Calculated properties

LaCu3O4 (Pm-3n) (pressure: 4 GPa) was studied in r2SCAN, where its atomic volume equals 11.6 Å3/atom.